DFT results

At the DFT-LDA level, TiNb₃S₄Se₄ (space group P3m1, #156) shows a density of states within about 0.4 eV of the Fermi energy of 0.649 states/eV per atom and a maximum spin magnetic moment on a single atom of 0.000 μB. At the HSE06 hybrid DFT level, NiPtAg4Cu10 (space group Pm) (+3% uniaxial strain along [001], other dimensions held) shows a density of states within about 0.4 eV of the Fermi energy of 0.266 states/eV per atom. At the BEEF-vdW level, Au4InSb3 (space group Cmmm) (-1.5% biaxial strain in the (010) plane) shows a calculated VBM–CBM gap of 0.00 eV. According to PET-OMAD-S (machine-learned potential), ordered Ga₀.₂In₀.₆Al₀.₂N (space group R3m, #160) (uniaxial [11-20] strain of -1.5%) has a total energy per atom referenced to zero strain of 1.727 meV per atom and a uniaxial normal stress (compression negative) of -2.707 GPa. According to PET-OMAD-S (machine-learned potential), ordered ZnS₀.₆₂₅Se₀.₂₅Te₀.₁₂₅ (space group P3m1, #156) ((0001) in-plane biaxial strain of +0.75%) has a cell volume per atom of 21.2 Å3/atom. At the r2SCAN+rVV10 level, Ti₂CdBr₄ (space group C2/m, #12) shows a cell volume per atom of 27.7 Å3/atom. At the DFT (PBEsol) level, ordered TaRuSi₀.₅Ge₀.₅ (space group Pm, #6) shows a density of states within about 0.2 eV of the Fermi energy of 0.720 states/eV per atom. At the LDA (VWN) level, EuRuAs (space group P4/nmm, #129) shows a density of states within about 0.2 eV of the Fermi energy of 1.249 states/eV per atom, a degree of spin polarisation around EF of 29.10 % and a maximum spin magnetic moment on a single atom of 6.733 μB.